| crystal | method | remark | thermodynamic energy threshold E_thr at 0 K [eV] |
|---|---|---|---|
| NH₂⁻ + GaCl₂ fragmentation channel in DEA to gaseous GaCl₂(NH₂) | B2GP-PLYP-D3(BJ)//ωB97X-D3(BJ) | not checked against measurements | 3.04 |